First-principles data

r²SCAN run on Ti₂ZnN MAX phase finished: phonon-limited resistivity at 300 K along the most conductive direction (r2SCAN) = 28.47 μΩ cm
r²SCAN+rVV10 run on wolframite indium niobate finished: computed minimum vertical gap between the valence and conduction bands = 3.90 eV
r²SCAN, for the best-conducting or the mean polarisation run on Er₆Ni₂Ga (space group Immm, #71) (remark: above a zero of ε1 at 0.83 eV that is too damped to count) finished: lowest plasmon energy for the most conductive or the average polarisation = 13.79 eV
phonons alone in PBEsol, with the spins held in order, at 300 K run on Mn₅Co₆Al (space group Cmmm, #65) finished: ρph(300 K) = 28.52 μΩ cm
r²SCAN run on CsAu₂In₂ (space group C2/m, #12) finished: computed E_gap = 0.00 eV
r²SCAN+U run on MgNiAs₂O₇ (space group P2₁/c, #14) finished: magnetic moment = 0.00 μB/atom
r²SCAN run on Ba₂BiScO₆(311) surface (space group Fm3̄m, #225) finished: surface energy γ = 1.06 J/m^2
r²SCAN run on CoGa₄(112̄6) surface (space group R3̄m, #166), non-spin-polarized finished: vacuum work function = 4.44 eV
HSE run on K₂MnSe₂ (space group Ibam, #72) finished: computed minimum vertical gap between the valence and conduction bands = 3.41 eV, computed E_gap with SO coupling = 3.23 eV
r²SCAN+rVV10 run on NaAlF₄ (sodium tetrafluoroaluminate) (space group Cmcm, #63) finished: heat of formation = -3.66 eV/atom
r²SCAN with the gap of HSE06, with independent particles run on Sr3MoN4 (space group Pbca) finished: largest principal value of the long-wavelength refractive index n∞ = 2.31, effective single-oscillator energy = 6.3 eV
r²SCAN+rVV10 run on ordered HgSe₀.₂₅S₀.₇₅(110) surface (space group Pmn2₁, #31) finished: ionization energy = 5.66 eV
Meep, on r²SCAN run on TbMg (space group Fd-3m) finished: WGP extinction ratio at 193 nm = 4.3 dB, WGP transmittance at 193 nm = 23 %
r²SCAN+rVV10 run on BiSc3S6 (space group P21/m) finished: aa component of the lattice thermal conductivity tensor at 300 K (BTE with r2SCAN force constants) = 1.15 W m-1 K-1, κ_lat,b (300 K, BTE, r2SCAN) = 2.77 W m-1 K-1, c-axis κ_lat at 300 K from first-principles Boltzmann transport (r²SCAN) = 1.59 W m-1 K-1, κ-weighted median phonon MFP (r2SCAN, BTE, 300 K) = 6.3 nm, directionally averaged lattice thermal conductivity κl at 300 K for a monoisotopic composition (Peierls–Boltzmann equation, r2SCAN) = 1.84 W m-1 K-1, 4ph scattering rate Γ_4ph normalised by the total rate for heat-carrying modes at 300 K (BTE with r2SCAN force constants) = 8.8 %
r²SCAN with independent particles and HSE06's gap run on SrYScTe₄ (space group Pnma, #62) finished: polarization anisotropy of the absorption onset = 0.20 eV, independent-particle electronic dielectric constant = 8.14, theoretical maximum solar cell efficiency for a film 500 nm thick = 16.9 %, optical absorption coefficient α at 589 nm = 3.66 per μm
r²SCAN+U run on V₄O₇F₅ (space group P1, #1) finished: density = 3.40 g/cc, energy relative to the most stable decomposition products = 6 meV/atom
r²SCAN run on Cu₂CdSiSe₄ (space group I4̄2m, #121), temperature: 300 finished: max. principal κL (300 K, BTE, r2SCAN) = 3.52 W m-1 K-1, directionally averaged lattice thermal conductivity κl at 300 K for a monoisotopic composition (Peierls–Boltzmann equation, r2SCAN) = 3.40 W m-1 K-1, 4ph scattering rate Γ_4ph normalised by the total rate for heat-carrying modes at 300 K (BTE with r2SCAN force constants) = 17.2 %, κ-weighted median phonon MFP (r2SCAN, BTE, 300 K) = 134.8 nm, aa component of the lattice thermal conductivity tensor at 300 K (BTE with r2SCAN force constants) = 3.52 W m-1 K-1, κ_lat,b (300 K, BTE, r2SCAN) = 3.52 W m-1 K-1
r²SCAN run on Ga₇BN₈(010) surface (space group Cm, #8) finished: surface energy γ = 2.28 J/m^2
r²SCAN run on Rb₂HfO₃(021) surface (space group Pnma, #62) finished: surface energy γ = 0.58 J/m^2
Boltzmann equation in r²SCAN run on ZnAlPS (space group R3m, #160) finished: coherence fraction κC/(κP + κC) at 300 K from r2SCAN BTE calculations = 0.48 %, lattice thermal conductivity anisotropy ratio κ_max/κ_min at 300 K (BTE, r2SCAN) = 1.16, smallest principal value of the lattice thermal conductivity tensor at 300 K from the Boltzmann transport equation with r²SCAN = 19.49 W m-1 K-1, average phonon broadening relative to mode frequency at 300 K from the BTE with the r2SCAN functional = 0.85 %, lattice thermal conductivity (κxx + κyy + κzz)/3 at 300 K in r2SCAN = 21.6 W m-1 K-1
r²SCAN+U run on Ho₃WO₇ (space group C222₁, #20) finished: wavenumber of the softest optical phonon = 50 1/cm
r²SCAN run on Sc₅Ga₂Bi(114) surface (space group I4/mcm, #140) finished: vacuum work function = 3.65 eV
r²SCAN run on UIrGe (space group Pnma, #62) finished: atomic volume = 19.0 Å^3/atom
r²SCAN run on Zr₃Al₂N (space group P4₁32, #213) (remark: the magnetic order is undecided) finished: magnetic moment = 0.09 μB/atom